- CuNi<sub>2</sub>Mg<sub>3</sub>H<sub>3</sub> in P-3m1: DFT (r2SCAN) heat of formation -0.16 eV/atom
- C11b PdTi<sub>2</sub>: DFT (r2SCAN) heat of formation -0.45 eV/atom
- AgPbScS3 in Imm2: DFT (r2SCAN) heat of formation -1.10 eV/atom
- CdBaSiTe<sub>4</sub> in I-4: r²SCAN+rVV10 heat of formation -0.80 eV/atom
- KBO<sub>2</sub> in R-3c: r²SCAN+rVV10 heat of formation -2.50 eV/atom; vs observed: formation enthalpy = -981.6 kJ/mol, or -2.543 eV/atom (298.15 K)
- TiSrN<sub>2</sub> in P4/nmm: r²SCAN+rVV10 heat of formation -1.67 eV/atom
- monoclinic ZrLi<sub>2</sub>O<sub>3</sub> in C2/c: r²SCAN+rVV10 heat of formation -3.00 eV/atom; vs observed: formation enthalpy = -1757.3 kJ/mol (298 K)
- AcLaO<sub>2</sub>F<sub>2</sub> in P-4m2: DFT (r2SCAN) heat of formation -4.09 eV/atom
- KBCN in Ima2: r²SCAN+rVV10 heat of formation -0.13 eV/atom
- GaIBr<sub>4</sub>Cl<sub>4</sub> in P1: rev-vdW-DF2 heat of formation -0.52 eV/atom
- Ga<sub>3</sub>Pd<sub>5</sub> in Pbam: DFT (r2SCAN) heat of formation -0.63 eV/atom
- PdAgH2 in R-3m: DFT (PBEsol) heat of formation -0.04 eV/atom